Crystal, Space group, System, Functional, Result
trigonal PtReSe4, #156, at 1.5 GPa, rev-vdW-DF2, "near-Fermi-level density of states (DOS, window half-width ≈ 0.2 eV) 0.561 states/eV per atom; degree of spin polarisation around EF 76.39 %; maximum spin magnetic moment on a single atom 0.842 μ_B"
L21 AlTaFe2, -, -, SevenNet-l3i5 (machine-learned potential), formation energy -0.49 eV atom⁻¹